First-principles data

Compound & Space group & Case & Theory & Remark & Result \\
\hline
wurtzite AlN & P63mc & K on Al's site, charge +1, spin 3/2, about C3v symmetry, nucleus: Al with 4 N at 1.86 to 1.89 Å, 1.89 Å from the atom with the most spin, mean of 6 alike & DD-PBE0 on HSE06 geometries & a state with opposed spins is lower; the ground state is unsure; the sign means little, as η is near 1 & ²⁷Al nuclear quadrupole coupling constant (NQCC) 4.65 MHz \\
reaction Rh(EtCp)* → Rh* + (EtCp)* on Rh(100) & - & - & harmonic transition-state theory on RPBE//rev-vdW-DF2 & DFT didn't follow the whole path & log10(k$_{1}$/s⁻¹), forward step, T = 200 °C -5.1; log10(k$_{1}$/s⁻¹), forward step, T = 300 °C -2.1; log10(k$_{1}$/s⁻¹), forward step, T = 400 °C 0.0; log10 of the reverse rate constant in s⁻¹ at 300 °C, per site at unit coverages -0.6 \\
surface dissociation step O$_{2}$(ad) → 2 O(ad) on iridium(111) with a pre-existing chlorine coverage of 7.8 atoms per nm² & - & 1.03 nm² cell & harmonic transition-state theory on rev-vdW-DF2 & this method missed its lab check on clean surfaces' barriers; the layer rearranges into a higher form than its reference, and a lower one may exist; the search may have missed a lower arrangement of the layer; any barrier to entering the layer is left out & log10 of the reactive sticking coefficient at 300 °C, neglecting site blocking by the layer 0.0 \\
hexagonal Ru & P6$_{3}$/mmc & Cl-F pair (Cl off-centre on a vacant Ru site and F off-centre on a vacant Ru site), 96-site supercell, 4.37 Å apart, on lattice sites 4.27 Å apart, sharing no host neighbours, Cl beside 3 Ru, F beside 3 Ru & RPBE on rescaled r²SCAN geometries & the same calculation in r2SCAN missed its lab check on indium's pairs in Cu and Ag; may include binding to the vacancies beside the guests & E$_{bind}$ (> 0 attractive, < 0 repulsive) 0.027 eV \\
wurtzite GaN & P63mc & Ca on Ga's site next to Mn on Ga's site, charge 0, spin 3/2, about Cs symmetry, nucleus: Ga with 4 N at 1.89 to 2.03 Å, 3.3 Å from the atom with the most spin, mean of 2 alike & PBEsol on HSE06 geometries & - & ⁶⁹Ga quadrupole coupling constant 18.6 MHz; spin density integrated over the atom's Voronoi cell 0.012 electrons \\
adsorbed Re cluster of size n = 3 on Cu(111) & - & lowest form found, unreacted with the surface & RPBE & the same calculation in r2SCAN+rVV10 missed its lab check & energy released per atom when isolated adatoms aggregate into the cluster (positive if exothermic) 1.92 eV; detachment energy of one atom to an isolated adatom 3.05 eV; excess energy per atom relative to the bulk metal 2.84 eV; E$_{b}$ = (E$_{slab}$ + n E$_{atom}$ − E$_{cluster}$/slab)/n 4.21 eV \\
bare Co(0001) & - & C atom (bonded to O and W; one of 3 alike) of intact adsorbed W(CO)6, coverage 1.19 per nm² & RPBE ΔSCF on r²SCAN+rVV10 geometries & its lab check passed, but had no case like this; at best metastable, as a reacted form is lower & E$_{B}$(C 1s) (E$_{F}$ = 0, calibrated to one experimental line) 285.57 eV \\
baddeleyite (ZrO$_{2}$) & - & La-on-Zr substitution (La$_{Zr}$), charge +2, spin 3/2, about C1 symmetry, nucleus: O with 3 Zr at 2.09 to 2.27 Å and 1 O at 2.31 Å, 8.04 Å from the atom with the most spin & PBEsol on HSE06 geometries & a lower, rearranged state exists & ¹⁷O isotropic hyperfine coupling constant -10.5 MHz; ¹⁷O anisotropic HFCC A$_{aniso}$ (A∥ = A$_{iso}$ + 2A_aniso) -18.9 MHz; ¹⁷O quadrupolar coupling constant C$_{Q}$ -5.79 MHz; spin density integrated over the atom's Voronoi cell 0.377 electrons \\
ZnInGaO4 & R3m & Pt on Zn's site, ordered model, charge +2, 2 unpaired electrons, no free-carrier scattering, 1e20 defects/cm³ & PBEsol (partly with r²SCAN force constants) + T-matrix and Boltzmann transport & the same calculation in r2SCAN missed its lab check on dopants that give free carriers; the defect's scattering is probably a little low; leaves out scattering by the defect's spin or reorientation; the real, disordered material conducts heat much less well & avg. phonon-defect scattering rate (ΔIFC only, f = 0.5 THz) 0.17 ns⁻¹; avg. phonon-defect scattering rate (ΔIFC only, f = 1 THz) 4.4 ns⁻¹; avg. phonon-defect scattering rate (ΔIFC only, f = 1.5 THz) 100 ns⁻¹ \\
aqueous-phase reaction of HF, with H$_{3}$O⁺, on SiF$_{3}$-H that breaks its Si-H bond & - & 3 further explicit waters, etchant at 1 mol/L, its parts already together, an alternative to the lowest path found, associative path & PBE0-D3(BJ)/SMD//B3LYP-D4 & this method missed its lab check & Gibbs free energy barrier at 25 °C (largest rise from the reactants or any preceding minimum) 74.9 kJ mol⁻¹ \\
monoclinic HfO2 & P21/c & interstitial W, net spin 1 μB at charge -1 and 0 μB at charge -2 & DD-r²SCAN & the carrier changes its orbital on the way; such barriers missed their lab check, and real ones can be far lower & classical electron capture barrier at charge -1 from the configuration coordinate diagram 0.01 eV; Marcus barrier for electron capture in charge state -1 0.00 eV \\
cubic MgZn$_{3}$Se$_{4}$ & P$\bar{4}$3m & Sb-on-Se substitution (Sb$_{Se}$), an ordered alloy, with the pure elements as reservoirs & HSE06 & not checked against measurements & formation energy E$_{f}$ of the defect with charge -1 for a Fermi level at the top of the valence band 4.38 eV \\
gaseous BaO & - & name: barium monoxide & G0W0@ωB97X-D3(BJ)//ωB97X-D3(BJ) & - & binding energy of the occupied level numbered 1 from the HOMO, degenerate sets counted once 5.8 eV \\
hydroxylated α-cristobalite SiO$_{2}$(101) (single silanols, 4.9 OH/nm²) & - & band of the bend of OH bonded to Si (the lower in wavenumber of 2 such; one mode per cell) at the reacting site after the step O-H* + SiMe3(NC4H8) → O-SiMe2(NC4H8)* + CH4, 1.6 nm² cell & r²SCAN+rVV10 & such values missed their lab check in r2SCAN+rVV10; the product may have lower forms & harmonic vibrational wavenumber ν̃ 1050 1/cm; harmonic frequency of the deuterated isotopologue (D replacing H) 798 1/cm \\
amorphous In-Zn oxide (In:Zn = 2:1) & - & O atom (bonded to 2 In and 2 Zn; 2.95 Å from the defect) at interstitial H (charge -1; as H on metal; nearest metals Zn at 1.6 Å, Zn at 2.4 Å, In at 2.7 Å, In at 3.3 Å and In at 3.4 Å) & r2SCAN & such values missed their lab check; a learned potential made the glass; usually not the lowest form at this charge & ¹⁷O NMR quadrupolar coupling parameter C_Q -2.15 MHz; EFG asymmetry parameter η 0.80 \\
clean Pt(111) & - & F atom (in F5Mo; bonded to Mo; one of 5 alike) of the adsorbed product of the step MoF6 → MoF5* + F*, coverage 0.94 per nm² & r²SCAN ΔSCF on r²SCAN+rVV10 geometries & not checked against measurements; the program warned about the relaxation's electronic state; the product may have lower forms & F 1s BE shift, initial-state part (adsorbate-free surface WF added, reference: F bonded to Mo in gas-phase MoF$_{6}$) -1.39 eV \\
amorphous Ga$_{2}$O$_{3}$ with one O atom replaced by Cl & - & at an O site originally bonded to Ga at 1.81 Å, Ga at 1.89 Å, Ga at 1.90 Å & HISS & a learned potential made the glass; not checked against measurements; one site in one model; includes a lasting rearrangement of the glass & energy of reaction of ½Cl$_{2}$ with the oxygen vacancy of charge 0 to give a filled site of charge +1 (Fermi level at the bottom of the conduction band, negative if energetically favourable) -0.32 eV \\
initially bare Au(111), after adsorbing 3.4 Cl per nm² & - & 0.87 nm² cell & r²SCAN+rVV10 & from a provisional projection & initial-state average ICOHP of the back bonds to Au left unbroken, for surface Au that gains 1 added Cl neighbours -0.68 eV; bond-averaged ICOHP for intact back bonds from surface Au with 1 added Cl to neighboring Au, after modification -0.66 eV \\
one Se atom on free-standing monolayer h-BN with a four-atom hole (one B and its three neighbours) & - & - & rev-vdW-DF2 on r²SCAN+rVV10 geometries & r2SCAN+rVV10 missed the one such barrier measured; bonds of the sheet break open; only between two bound sites, not for getting free; leaving the opening costs more; partly strain, at r2SCAN+rVV10's lattice constant & barrier to cross the sheet from the site where it first adsorbs 1.12 eV \\
rock salt AlN with Fe on 16.7% of the cation sites & - & stress-free, one quasi-random Al40Fe8N48 cell & r2SCAN & not checked against measurements; an electronic state is unsure & a 4.079 angstrom \\
RP-type layered perovskite Sr$_{4}$Sn$_{3}$O$_{10}$ & - & stress-free, space group P21/c, the ideal Ruddlesden-Popper cell's axes a ≤ b, single domain at 0 K and fixed strain & r²SCAN+rVV10 with PBEsol's Born charges and ε∞ & the Ruddlesden-Popper cell can't hold tilts that may lower it & minimum eigenvalue of the total (electronic + ionic) dielectric tensor 13.4; second-largest principal static dielectric constant 14.9; maximum principal static relative permittivity 19.7 \\
M-phase (P21/c) HfO$_{2}$ (111) film with 6 layers of metal ions and vacuum on both sides & - & bare, doped with 1 La for Hf and 1 interstitial H per 49 Å² cell, dopants in the second cation layer & one-shot HSE06 on r²SCAN+rVV10 orbitals and geometries & not checked against measurements & solution energy relative to hexagonal La$_{2}$O$_{3}$, H$_{2}$O and monoclinic HfO$_{2}$ -0.056 eV per La \\
initially bare tetragonal SrTiO3(001), TiO2-ended, after replacing 14.9 O per nm² by S & - & 1.21 nm² cell & r²SCAN+rVV10 & a rebuilt layer, which a real surface needn't reach & mean QTAIM (Bader) atomic charge in the starting surface, surface Sr subsequently bonded to 4 added S 1.62 e; avg. Bader partial charge, surface Sr carrying 4 added S, after modification 1.60 e; pre-modification average Sr–O back-bond distance (bonds that remain unbroken) at surface Sr sites that bind 4 added S 2.712 angstrom; average backbond length to O after the modification for surface Sr bound to 4 of the added S (intact backbonds only) 2.719 angstrom \\
luzonite Ga$_{3}$AlAs$_{4}$ & P$\bar{4}$3m & Pt-on-Ga substitution (Pt$_{Ga}$), an ordered alloy, with the pure elements as reservoirs & HSE06 & a hybrid suits this metal reservoir poorly; not checked against measurements & ΔH$_{f}$ (E$_{F}$ = E$_{VBM}$ + E$_{g}$/2) 1.94 eV; favoured charge state with the Fermi energy at the middle of the band gap -1 e; formation energy E$_{f}$ of the defect with charge +1 for a Fermi level at the top of the valence band 1.68 eV; formation energy E$_{f}$ of the defect with charge 0 for a Fermi level at the top of the valence band 1.97 eV; formation energy E$_{f}$ of the defect with charge -1 for a Fermi level at the top of the valence band 2.77 eV; formation energy E$_{f}$ of the defect with charge -2 for a Fermi level at the top of the valence band 4.07 eV \\
amorphous In-Ga-O with In:Ga = 1:2 & - & O atom (bonded to 4 In; 3.81 Å from the defect) at interstitial H (charge -1; as a hydroxyl; nearest metals Ga at 2.3 Å, In at 2.5 Å, In at 2.5 Å, In at 2.8 Å and Ga at 3.1 Å) & r2SCAN & such values missed their lab check; a learned potential made the glass; metals trap two of the electrons, and in HSE06 such forms are almost never as stable as charge +1; includes a lasting rearrangement of the glass & ¹⁷O NMR quadrupolar coupling parameter C_Q -2.82 MHz; EFG asymmetry parameter η 0.66 \\
amorphous Ru$_{45}$Mo$_{30}$N$_{25}$ (a-Ru$_{45}$Mo$_{30}$N$_{25}$) & - & melt-quenched & PBEsol & a learned potential made the glass & N–N distance of closest approach 2.47 angstrom; minimum N–Mo pair distance r$_{min}$ 1.92 angstrom; minimum N–Ru pair distance r$_{min}$ 1.91 angstrom; Mo–Mo distance of closest approach 2.58 angstrom; minimum Mo–Ru pair distance r$_{min}$ 2.38 angstrom; Ru–Ru distance of closest approach 2.37 angstrom \\
gas-phase abstraction Rh(MeCp)(chd) + O → Rh(cyclo[CH2CHCHCHCHCH])(MeCp) + OH & - & chd: 1,3-cyclohexadiene & ωB97M-V//ωB97X-D3(BJ) & - & Eckart tunneling correction factor for the highest transition state at 100 °C 1; Eckart tunneling correction factor for the highest transition state at 200 °C 1; Eckart tunneling correction factor for the highest transition state at 300 °C 1; Eckart tunneling correction factor for the highest transition state at 400 °C 1 \\
α-Al$_{2}$O$_{3}$ & - & Ca-on-Al substitution (Ca$_{Al}$), charge 0, spin 1/2, about C1 symmetry, nucleus: Al with 6 O at 1.84 to 2.00 Å, 1.87 Å from the atom with the most spin & DD-PBE0 on HSE06 geometries & the sign means little, as η is near 1 & ²⁷Al nuclear quadrupole coupling constant (NQCC) -2.29 MHz \\
first-formed intermediate of Si-Si bond scission in SiH(SiH$_{3}$)$_{2}$-SiH$_{3}$ (cluster model of silicon) by F⁻ in aqueous solution & - & 2 further explicit waters, etchant at 1 mol/L, associative path; at this point: adduct & ωB97M-V/SMD//B3LYP-D4 & - & WBI(Si–Si_leaving) 0.97; IAO partial charge of the central Si 0.36 e; intrinsic atomic orbital (IAO) charge of the departing silicon 0.34 e; Si–F Wiberg index for the newly created bond 0.27 \\
β-Si$_{3}$N$_{4}$ & P6$_{3}$/m & P-Ge pair (P$_{Si}$–Ge$_{Si}$), net spin 1 μB at charge 0 and 0 μB at charge -1, in a metastable form at charge -1 & HISS & one charge is never the lowest (negative U); such values missed their lab check & E(q = 0, R$_{eq}$ of q = -1) − E(q = 0, R$_{eq}$ of q = 0) 1.75 eV; electron–phonon coupling strength (Huang–Rhys factor) in charge state 0, from the geometry of charge state -1 40; effective phonon energy ħΩ in charge state 0, along the 0/-1 configuration coordinate 40 meV; E(q = -1, R$_{eq}$ of q = 0) − E(q = -1, R$_{eq}$ of q = -1) 1.40 eV; electron–phonon coupling strength (Huang–Rhys factor) in charge state -1, from the geometry of charge state 0 32; effective phonon energy ħΩ in charge state -1, along the 0/-1 configuration coordinate 39 meV \\
amorphous In-Zn-O with In:Zn = 1:3 & - & Zn atom (bonded to 4 O; to 5 O without the defect; 3.90 Å from the defect) at interstitial H (charge -1; as a hydroxyl; nearest metals In at 2.4 Å, In at 2.5 Å, Zn at 2.6 Å, Zn at 2.8 Å and In at 3.0 Å) & LAK on r²SCAN geometries & such values missed their lab check; a learned potential made the glass; it may ionize in a larger cell; metals trap two of the electrons, and in HSE06 such forms are almost never as stable as charge +1 & ⁶⁷Zn quadrupolar coupling constant C_Q 31.5 MHz \\
C on Ga's site with added H near the interface of Al2O3 on GaN(0001) & - & 3.3 Å into the GaN from interface 1, the Ga face, (0001), of GaN against Al2O3 & TASK & one site in one model; one charge is only metastable; the passivant doesn't stay bonded at the defect; includes a wider rearrangement of the stack; the same calculation in HSE06 missed its lab check & E(+3/+2) − E$_{V}$, with E$_{V}$ of GaN -1.14 eV \\